DFT results

When cubic silver vanadium trioxide (Im-3, #204) is calculated with DFT-PBEsol, the formation energy is -1.6 eV/atom.
When rhombohedral Co7 Cu1 (R-3m, #166) is calculated with optB88-vdW (remark: doubtful: it includes the strain energy of another functional's geometry), the formation energy is 0.0 eV/atom.
We ran DFT-PBEsol on NbRu3Ni2Al4 (Amm2) and found that its theoretical band gap is 0.0 eV.
When a monoclinic Cr2 Fe1 Se4(010) slab (C2/m, #12) (5.4 Å thick) is calculated with DFT-PBEsol (remark: doubtful), the work function is 5.0 eV.
We ran DFT-r2SCAN on a neutral selenium-on-sulfur antisite defect in rhombohedral ordered BaS<sub>0.25</sub>Se<sub>0.75</sub> (R-3m, #166) (32-atom supercell) and found that its mean outward shift of the defect site's first shell of neighbours is 0.045 Å and its largest shift of a host atom is 0.046 Å.
We ran DFT-HSE06 on a substitutional silicon impurity at the aluminum site (next to 8 Al, 2 Nb, 1 Ta and 1 W) in orthorhombic Al9 Nb1 Ta1 W1 (Fmm2, #42) (1/27 substitution) and found that its substitution energy is 0.8 eV.
We ran DFT-PBEsol on a neutral vacant lead site in orthorhombic Ge2 Pb1 Sr2 (Cmmm, #65) (30 atoms per supercell, pure elements as reference) and found that its formation energy is 1.0 eV.
When the (10-10) surface of Cs3ClBr2 (P-3m1) (4.3 Å film) is calculated with HISS, the ionization potential is 6.1 eV.
When a hexagonal ruthenium(VI) oxide(11-20) slab (P6<sub>3</sub>22, #182) (9.4 Å thick) is calculated with DFT-PBEsol, the surface energy is 0.8 J/m2.
When a hexagonal Co1 Fe1 Si1(10-10) slab (P-62m, #189) (5.1 Å thick) is calculated with HISS (remark: doubtful), the work function is 4.4 eV.
We ran DFT-HSE06 on MoWCo4Ni2 (Cmmm) and found that its volume is 11 Å³/atom.
When a monoclinic Ge1 La1 Rh1(110) slab (C2/m, #12) (8.2 Å thick) is calculated with WC (remark: doubtful: it includes the strain energy of another functional's geometry), the surface energy is 1.6 J/m2.